First-principles data

We ran GGA-PBEsol on the (110) surface plane of CsCl-type ZrCo (13.3 Å thick layer) (remark: not the ground state) and found that its surface energy is 1.70 J/m².
When the (110) surface of MgYPt2 in Fm-3m (4.7 Å film) is calculated with mBEEF (remark: doubtful: it includes the strain energy of another functional's geometry), the surface energy is 0.99 J/m².